DFT results

A (110)-oriented film of Ag1 In1 Pt1 Sc1 (ca. 12 Å thick, outermost silver exchanged for gold) was studied in r²SCAN, where its work function φ equals 4.23 eV.

The (110) surface of BaLa3 [P4/mmm] (5.2 Å film) was studied in r²SCAN, where its work function φ equals 2.44 eV.

The (101̄1) face of Co2 Sb3 [R3̄c] (5.2 Å thin film) was studied in r²SCAN, where its work function φ equals 4.55 eV.

Within r²SCAN, a (110) film of Ca5Zn4Ge (about 10 Å thick (on the ordered crystal's own axes), with Li for the outermost Ca) is found to have a work function φ of 3.23 eV.

The (101) face of Ir2 Mg1 Ti2 [P4/mbm] (10.9 Å thin film) was studied in HSE, where its work function φ equals 3.73 eV.

The (311) face of L12 Pu₃Ga (6.7 Å thin film) was studied in LDA (remark: not the ground state), where its work function φ equals 3.42 eV.

Within HSE, the (10-10) surface of Y2SnC [P63/mmc] (15.5 Å film) is found to have a work function φ of 3.10 eV.

Within r²SCAN, a (010)-oriented film of Ba1 In5 Rh2 (around 8 Å in thickness, indices relative to the ordered structure's axes, outermost In exchanged for Ga) is found to have a work function φ of 3.88 eV.

Within HSE12s, the (110) face of Au1 Ba2 Ge1 Ir1 [P4/nmm] (6.5 Å thin film) is found to have a work function φ of 2.50 eV.

The (112̄0) face of La1 P2 Pt2 Sr1 [P3̄m1] (6.2 Å thin film) was studied in GGA-PBEsol, where its work function φ equals 3.72 eV.

The (100) face of Ni1 Si1 Th1 [I4₁md] (8.1 Å thin film) was studied in HSE, where its work function φ equals 3.75 eV.

Within rMS-RPBEl, the (0001) surface of Mg2RuIn [P63/mmc] (12.5 Å film) is found to have a work function φ of 3.18 eV.

A (101)-oriented film of Ge1 Si1 Ta4 (ca. 8 Å thick, outermost germanium exchanged for lead) was studied in HSE12s+SOC, where its work function φ equals 4.11 eV.

The (110) face of Ru1 Ta1 V2 [F4̄3m] (6.5 Å thin film) was studied in r²SCAN+SOC, where its work function φ equals 4.68 eV.

The (010) face of Ag2 Al1 [P2₁/m] (10.4 Å thin film) was studied in TM, where its work function φ equals 4.15 eV.

A (110)-oriented film of gallium nitride (GaN) (ca. 8 Å thick, outermost gallium exchanged for indium) was studied in HSE, where its work function φ equals 3.97 eV.